DFT results

Task: estimate the HSE06 (partly with r2SCAN force constants) + T-matrix and Boltzmann transport result for interstitial N in 3C-SiC (F-43m) (charge +1, 2 unpaired electrons, no free-carrier scattering) (remark: the same calculation in r2SCAN missed its lab check on dopants that give free carriers; the defect's scattering is probably a little low; leaves out scattering by the defect's spin or reorientation; may not be converged in the phonon mesh; from a small supercell, whose images affect the defect strongly).
Answer: critical defect density n_c for a 10% loss of lattice thermal conductivity (LTC) at room temperature 5.5e+18 cm^-3 and critical defect density n_c for a 50% loss of lattice thermal conductivity (LTC) at room temperature 9.9e+19 cm^-3